{"compound": "Al4CuRhSc2", "space_group": "Amm2, orthorhombic", "method": "DFT-r2SCAN", "elastic constant (C11) [GPa]": 167, "elastic constant (C12) [GPa]": 97.7, "elastic constant (C13) [GPa]": 67.1, "elastic constant (C22) [GPa]": 192, "elastic constant (C23) [GPa]": 67.0, "elastic constant (C33) [GPa]": 193}
{"compound": "C4H16Cd2O15S", "space_group": "C2/c, monoclinic", "method": "r2SCAN+rVV10", "electrons per atom (filled shells, O 2p)": 4.9, "band centre from the valence band top (filled shells, O 2p) [eV]": -3.18, "electrons per atom (filled shells, S 3p)": 1.2, "band centre from the valence band top (filled shells, S 3p) [eV]": -5.92}
{"compound": "AuAg3La3", "space_group": "Imm2, orthorhombic", "method": "DFT-r2SCAN", "mean Bader charge (La) [e]": 1.33, "mean Bader charge (Ag) [e]": -0.94, "mean Bader charge (Au) [e]": -1.19}
{"compound": "SnVSb", "space_group": "Fmmm, orthorhombic", "system": "121Sb Mössbauer spectrum", "method": "DFT-r2SCAN", "isomer shift against InSb (Sb) [mm/s]": -0.55, "quadrupole coupling (Sb) [mm/s]": -5.91, "field gradient Vzz (Sb) [×10²¹ V/m²]": 13.5, "field gradient's asymmetry (Sb)": 0.96}
{"compound": "Pd4Cu3O12", "space_group": "Im-3, cubic", "method": "DFT-r2SCAN", "energy of formation [eV per atom]": -0.47}
{"compound": "Sr2Ir4GaSn3", "space_group": "P-4m2", "method": "DFT-r2SCAN", "plasma frequency [eV]": 3.78, "rms Fermi velocity [×10⁵ m/s]": 5.27, "resistivity times mean free path [×10⁻¹⁶ Ω m²]": 18.8, "lowest plasma frequency [eV]": 2.79, "highest plasma frequency [eV]": 4.18, "resistivity times mean free path along best axis [×10⁻¹⁶ Ω m²]": 15.2}
{"compound": "Al5Ca", "space_group": "P6/mmm, hexagonal", "method": "DFT-r2SCAN", "interband ε2 (0.5 eV)": 103, "interband ε2 (0.75 eV)": 92, "interband ε2 (1 eV)": 44, "interband ε2 (1.25 eV)": 31, "interband ε2 (1.5 eV)": 32, "interband ε2 (2 eV)": 25}
{"compound": "BaLa8Co4", "space_group": "I4/m", "method": "DFT-r2SCAN", "elastic constant (C11) [GPa]": 34.4, "elastic constant (C12) [GPa]": 23.6, "elastic constant (C13) [GPa]": 26.3, "elastic constant (C33) [GPa]": 48.5, "elastic constant (C44) [GPa]": 12.2, "elastic constant (C66) [GPa]": 14.8}
{"compound": "InZn4", "space_group": "Cmcm, orthorhombic", "method": "DFT-r2SCAN", "states at the Fermi level [per eV per atom]": 0.32}
{"compound": "Ag2PdY", "space_group": "Cmcm, orthorhombic", "method": "DFT-r2SCAN", "interband ε2 (0.5 eV)": 60, "interband ε2 (0.75 eV)": 42, "interband ε2 (1 eV)": 38, "interband ε2 (1.25 eV)": 28, "interband ε2 (1.5 eV)": 23, "interband ε2 (2 eV)": 11}
{"compound": "Ta4VW5", "space_group": "P4/mmm", "method": "DFT-r2SCAN", "field gradient Vzz (V) [×10²¹ V/m²]": -0.63, "field gradient's asymmetry (V)": 0.00, "quadrupole coupling size (V) [MHz]": 0.798, "highest NQR line (V) [MHz]": 0.171}
{"compound": "In6NiSr", "space_group": "P4/mmm, tetragonal", "method": "DFT-r2SCAN", "states at the Fermi level [per eV per atom]": 0.34}
{"compound": "Ni12Ge3Sb", "space_group": "P4/mmm, tetragonal", "method": "DFT-r2SCAN", "electrons per atom (filled shells, Sb 5s)": 1.6, "band centre from the Fermi level (filled shells, Sb 5s) [eV]": -11.18, "electrons per atom (filled shells, Sb 5p)": 3.5, "band centre from the Fermi level (filled shells, Sb 5p) [eV]": -5.72}
{"compound": "Rh2LaAsP", "space_group": "P4/nmm, tetragonal", "method": "DFT-r2SCAN", "mean Bader basin volume (La) [Å³]": 20.0, "mean Bader basin volume (Rh) [Å³]": 17.6, "mean Bader basin volume (As) [Å³]": 16.8, "mean Bader basin volume (P) [Å³]": 16.7}
{"compound": "Al3Ga4AgBa2", "space_group": "P-4m2, tetragonal", "method": "DFT-r2SCAN", "permittivity at 633 nm (ε1)": 1.7, "permittivity at 633 nm (ε2)": 23}
{"compound": "Rh5Gd8C12", "space_group": "C2/m, monoclinic", "method": "DFT-r2SCAN", "elastic constant (C11) [GPa]": 230, "elastic constant (C12) [GPa]": 58.4, "elastic constant (C13) [GPa]": 103, "elastic constant (C22) [GPa]": 175, "elastic constant (C23) [GPa]": 63.1, "elastic constant (C33) [GPa]": 193}
{"compound": "VPbRbS4", "space_group": "P21/m, monoclinic", "method": "r2SCAN+rVV10", "volume [Å³ per atom]": 27.2}
{"compound": "Ra2Fe2O5", "space_group": "P4/mmm", "method": "DFT-HSE06", "calculated least direct gap [eV]": 2.46, "calculated band gap with spin-orbit coupling [eV]": 2.42}
{"compound": "alpha-nickel(II) pyrophosphate", "space_group": "P21/c, monoclinic", "method": "r2SCAN+U", "hole mass (along b) [m_e]": 4.9, "hole mass (at 4° from a) [m_e]": 6.5, "hole mass (at 4° from the normal to the ab plane) [m_e]": 46}
{"compound": "ScBe2RbCl8", "space_group": "R-3, rhombohedral", "method": "r2SCAN+rVV10", "electron mass (in the ab plane) [m_e]": 5.7}
{"compound": "La6CO3N2", "space_group": "C2/m, monoclinic", "method": "DFT-r2SCAN", "reflectance (450 nm) [%]": 16, "reflectance (550 nm) [%]": 12, "reflectance (633 nm) [%]": 13, "reflectance (650 nm) [%]": 15}
{"compound": "Al3Zn7", "space_group": "C2/m, monoclinic", "method": "DFT-r2SCAN", "mean Bader charge (Zn) [e]": -0.28, "mean Bader charge (Al) [e]": 0.64}
{"compound": "InAgY", "space_group": "Pnma, orthorhombic", "method": "DFT-r2SCAN", "quadrupole coupling size (In) [MHz]": 232, "highest NQR line (In) [MHz]": 38.6}
{"compound": "Pd4Pt3Ga", "space_group": "C2/m", "method": "DFT-r2SCAN", "states at the Fermi level [per eV per atom]": 1.13}
{"compound": "Eu2SI2", "space_group": "R-3m, rhombohedral", "method": "r2SCAN+rVV10", "mean Bader charge (Eu) [e]": 1.46, "mean Bader charge (S) [e]": -1.50, "mean Bader charge (I) [e]": -0.71}
{"compound": "Zn2PbCs2Se4", "space_group": "C2/m, monoclinic", "method": "r2SCAN+rVV10", "energy of formation [eV per atom]": -1.03}
{"compound": "SnLi5As3", "space_group": "C2/c, monoclinic", "method": "DFT-r2SCAN", "reflectance (450 nm) [%]": 26, "reflectance (550 nm) [%]": 27, "reflectance (633 nm) [%]": 29, "reflectance (650 nm) [%]": 29}
{"compound": "C4H4ClN3", "space_group": "Cmce", "method": "r2SCAN+rVV10", "electron mass (along b) [m_e]": 1.5, "electron mass (along a) [m_e]": 1.6, "electron mass (along c) [m_e]": 4.3}
{"compound": "Mn3MgY4O12", "space_group": "P-1, triclinic", "method": "r2SCAN+U shifted to the HSE06 gap", "refractive index at long wavelengths": 2.31, "electronic permittivity": 5.35, "refractive index at 589 nm": 2.68, "birefringence at long wavelengths": 0.141, "birefringence at 589 nm": 0.440, "onset of direct absorption at 1 per μm [eV]": 1.93}
{"compound": "Ag2Cu3Sr", "space_group": "P6/mmm, hexagonal", "method": "DFT-r2SCAN", "states at the Fermi level [per eV per atom]": 0.39}
{"compound": "NpU2O6", "space_group": "P-3m1, trigonal", "method": "r2SCAN+U", "other spins edge below the valence band top [eV]": 2.64, "other spins edge above the conduction band bottom [eV]": 0.91}
{"compound": "NaMg2V3O10", "space_group": "P-1", "method": "DFT-r2SCAN", "energy of formation [eV per atom]": -2.70}